DFT results

formula	symmetry	functional	remark	net magnetic moment [μB per atom]
Y3Co	Pnma	DFT-r2SCAN	-	0.00
calcium palladium fluoride (Ca7PdF16)	R-3m	PBE0	the magnetic order is undecided	0.08
Lu4Ni2PbGe4	C2/m	DFT-r2SCAN	-	0.00
Pr2ScNbO7	Imma	DFT-HSE06	4f moments left out	0.00